Crystal; Symmetry; Functional; Result
YSCl; #59; r²SCAN+D4; V/N 26.9 Å³ per atom
KLiSeO4; #9; r²SCAN; calculated Eg^dir 5.10 eV